First-principles data

zinc blende GaP, V_Ga-O_P pair, charge 0, C3v symmetry, local vibrational mode: the highest of 2, 2-fold degenerate by HSE06 at r²SCAN's lattice => harmonic wavenumber (64-site cell, one k-point) 443 cm-1
amorphous SiO2 with 4.1 OH per nm², band of the O-H stretch of hydrogen-bonded OH bonded to Si (the higher in wavenumber of 2 such; one mode per cell) at the reacting site before the step O-H* + SiMe3(OEt) → O-SiMe2(OEt)* + CH4, 1.5 nm² cell by rev-vdW-DF2 (remark: such values missed their lab check in r2SCAN+rVV10; one small patch, and a learned potential made the glass) => harmonic wavenumber 3445 cm-1
wurtzite GaN (space group P63mc), Ca on Ga's site next to P on N's site, charge 0, C3v symmetry, local vibrational mode: the 2nd highest of 2, mainly a stretch of Ca-P, in a phonon gap by RPBE at r²SCAN's lattice (remark: its lab check passed, but had no case like this) => harmonic wavenumber 388 cm-1
hydroxylated α-Al2O3(0001), with 15.3 bridging OH per nm², band of the symmetric Ru-C stretch of CH bonded to two C and Ru (one mode per cell) at the reacting site after the step O-H* + Ru(EtCp)2 → O-Ru(EtCp)* + EtCpH, 1.4 nm² cell by rev-vdW-DF2 (remark: such values missed their lab check in r2SCAN+rVV10; the product may have lower forms; less sure, as it couples to atoms that were held) => harmonic wavenumber 426 cm-1
4H-SiC, Si_C-Si_C pair, 4H polytype, charge +1, Cs symmetry, local vibrational mode: the highest of 3, in a phonon gap by HSE06 at r²SCAN's lattice (remark: its lab check passed, but had no case like this) => harmonic wavenumber 677 cm-1
hexagonal La2O3, N_O-Al_La pair, charge +2, at a 4-fold site of O, C1 symmetry, local vibrational mode: the highest of 5, mainly a stretch of O-N by r²SCAN (remark: its lab check passed, but had no case like this) => harmonic wavenumber 1031 cm-1, harmonic wavenumber (¹⁵N in place of ¹⁴N at the defect's N) 1012 cm-1, harmonic wavenumber (¹⁸O in place of ¹⁶O at an O 1.38 Å from the defect's N) 1005 cm-1
Si(110) with adsorbed H covering the rest of the surface, band of the symmetric Ge-H stretch of GeH3 bonded to Ge (one mode per cell) at the reacting site after the step Ge2H6(g) → Ge2H5* + H* (at two bonded surface atoms (bare Si and bare Si)), 1.3 nm² cell by rev-vdW-DF2 (remark: the product may have lower forms) => harmonic wavenumber 2048 cm-1
NH2/NH-terminated β-Si3N4(0001) (6.0 NH2 nm⁻², 6.0 NH nm⁻²), band of the antisymmetric N-H stretch of weakly hydrogen-bonded NH2 bonded to Si (3 modes per cell) at the reacting site before the step N-H* + SiPh(OMe)3 → N-SiPh(OMe)2* + MeOH, 1.5 nm² cell by r²SCAN+rVV10 (remark: such values missed their lab check in r2SCAN+rVV10) => harmonic wavenumber (intensity-weighted mean) 3600 cm-1, harmonic wavenumber with D in place of H 2654 cm-1
amorphous InGaZnO4 with a surface OH density of 6.9 nm⁻², band of the bend of OH bonded to two Zn (mixed with the W-F stretch of F bonded to W; the lower in wavenumber of 2 such; one mode per cell) at the reacting site before the step O-H* + O-WF5* → (O)2WF4* + HF (earlier: WF6 binds at O-H and loses F as HF), 1.2 nm² cell by r²SCAN+rVV10 (remark: such values missed their lab check in r2SCAN+rVV10; one small patch, and a learned potential made the glass) => harmonic wavenumber 637 cm-1
hydroxylated m-HfO2(-111) surface (OH coverage: 2.3 nm⁻² terminal, 2.3 nm⁻² bridging), band of the O-H stretch of OH bonded to Hf and Ru (one mode per cell) at the reacting site after the step O-H* + Ru(EtCp)(dmpd) → O-Ru(EtCp)* + Hdmpd (dmpd = 2,4-dimethylpentadienyl), 1.3 nm² cell by rev-vdW-DF2 (remark: such values missed their lab check in r2SCAN+rVV10; the product may have lower forms) => harmonic wavenumber 3695 cm-1
monoclinic Ga2O3, Zn_Ga-S_O pair, charge +3, at a 6-fold site of Ga and a 4-fold site of O, C1 but nearly Cs symmetry, local vibrational mode: the 2nd highest of 2, an asymmetric O-S-O stretch by r²SCAN (remark: its lab check passed, but had no case like this) => harmonic wavenumber 894 cm-1, harmonic wavenumber (³⁴S in place of ³²S at the defect's S) 885 cm-1
sphalerite-type ZnS(110) with a 2:1 mix of molecular and dissociated (SH + H) H2S, totaling one molecule per surface Zn, band of the S-H stretch of hydrogen-bonded SH2 bonded to Zn (the higher in wavenumber of 2 such; one mode per cell) at the reacting site after the step S-H* + MoO2Cl2 → S-MoO2Cl* + HCl, 1.2 nm² cell by r²SCAN+rVV10 (remark: the product may have lower forms) => harmonic wavenumber 2546 cm-1, harmonic wavenumber with D in place of H 1828 cm-1
cubic Y2O3 (space group Ia-3), Ca on Y's site next to N on O's site, charge +3, C1 symmetry, local vibrational mode: the 3rd highest of 3, mostly of atoms other than the defect's N by r²SCAN (remark: its lab check passed, but had no case like this) => harmonic wavenumber 689 cm-1, harmonic wavenumber (¹⁵N in place of ¹⁴N at the defect's N) 687 cm-1
clean Al(111), band of the antisymmetric Ru-C stretch of C bonded to O and Ru (mixed with the skeletal bend at C bonded to three C and Ru; 2 modes per cell) at the reacting site after the step Ru(dmbd)(CO)3 → Ru(dmbd)(CO)2* + CO* (dmbd = 2,3-dimethylbutadiene), 1.1 nm² cell by r²SCAN+rVV10 (remark: such values missed their lab check in r2SCAN+rVV10; the product may have lower forms) => harmonic wavenumber (intensity-weighted mean) 490 cm-1, harmonic wavenumber with D in place of H 453 cm-1
bixbyite In2O3 (space group Ia-3, no. 206), Zr_In-N_O pair, charge 0, C1 symmetry, local vibrational mode: the only one by PBEsol at r²SCAN's lattice (remark: its lab check passed, but had no case like this) => harmonic wavenumber 686 cm-1
clean Mo(110), band of the skeletal bend at O bonded to C and two Mo (mixed with the Mo-O stretch of O bonded to C and two Mo; one mode per cell) at the reacting site after the step OMe* → H2C=O* + H* (earlier: OMe is adsorbed alone), 1.1 nm² cell by rev-vdW-DF2 (remark: such values missed their lab check in r2SCAN+rVV10; the product may have lower forms) => harmonic wavenumber 337 cm-1